Calculated properties

* interstitial H near the interface of Al2O3 on In-terminated InP(001), 1.7 Å into the InP from interface 2, the lower cation-terminated (001) face of InP against Al2O3, bonded to 1 P at charge +1, bonded to 1 P at charge -1: HSE06 hybrid DFT (remark: one site in one model; shallow levels aren't counted) defect charge q stable over the whole InP bandgap 1 e
* interstitial H near the interface of HfO2 on In-terminated InP(001), 0.5 Å into the amorphous HfO2 from interface 2, the lower cation-terminated (001) face of InP against HfO2, bonded to 1 H at charge +1, bonded to 1 Hf + 1 In at charge -1: r2SCAN meta-GGA (remark: one site in one model; shallow levels aren't counted; the defect moves or rebonds away from this site) defect charge q stable over the whole InP bandgap 1 e